Computed values

r2SCAN+rVV10 run on o-ZrO2 (Pca2₁, polar) with 1.56% of O sites vacant and uncompensated, (111) film at +2% biaxial strain, Zr32O63 cell finished: Zr effective coordination number = 6.5, average bond length l_av of Zr = 2.153 angstrom, O effective coordination number = 3.4, average bond length l_av of O = 2.153 angstrom
r2SCAN+rVV10 run on m-ZrO2 (P21/c), clamped to the polar phase's (101) plane at +3% biaxial strain, in its own lowest orientation finished: Zr effective coordination number = 6.7, average bond length l_av of Zr = 2.131 angstrom, O effective coordination number = 3.4, average bond length l_av of O = 2.128 angstrom
r2SCAN+rVV10 run on monoclinic ZrO2 (P21/c) with uncompensated O vacancies on 1.56% of O sites, stress-free, Zr32O63 cell finished: Zr effective coordination number = 6.6, average bond length l_av of Zr = 2.141 angstrom, O effective coordination number = 3.4, average bond length l_av of O = 2.141 angstrom
r2SCAN+rVV10 run on Zr-doped monoclinic HfO2 (P21/c, 75% of cation sites) with the dopants successively filling adjacent cation planes perpendicular to the a axis of the polar phase, stress-free, Zr24Hf8O64 cell finished: Zr effective coordination number = 6.7, average bond length l_av of Zr = 2.141 angstrom, Hf effective coordination number = 6.7, average bond length l_av of Hf = 2.130 angstrom, O effective coordination number = 3.4, average bond length l_av of O = 2.139 angstrom
r2SCAN+rVV10 run on tetragonal (P42/nmc) HfO2 with Zr on 25% of the cation sites, with the dopants filling adjacent cation planes in turn, normal to the polar phase's a axis, stress-free, Hf24Zr8O64 cell finished: Zr effective coordination number = 6.6, average bond length l_av of Zr = 2.149 angstrom, Hf effective coordination number = 6.6, average bond length l_av of Hf = 2.141 angstrom, O effective coordination number = 3.3, average bond length l_av of O = 2.143 angstrom
r2SCAN+rVV10 run on perovskite compound SrZrO3, (111) film at +2% biaxial strain, space group P21/c (remark: not checked against measurements) finished: effective coordination number (ECoN) of Zr = 6, maximum zirconium offset with respect to its site in the ideal structure = 0.00 angstrom, maximum oxygen offset with respect to its site in the ideal structure = 0.44 angstrom
r2SCAN+rVV10 run on perovskite cell of 4 SrTiO3 units with 1 of its titanium atoms replaced by zirconium, (001) film at +1% biaxial strain, space group P1 (remark: not checked against measurements; for one orientation of the dopants) finished: effective coordination number (ECoN) of Zr = 6, maximum zirconium offset with respect to its site in the ideal structure = 0.06 angstrom, mean distance between titanium and its coordinating neighbours = 1.947 angstrom, shortest nearest-neighbour bond length at Ti sites = 1.868 angstrom, effective coordination number (ECoN) of Ti = 5.5, maximum titanium offset with respect to its site in the ideal structure = 0.18 angstrom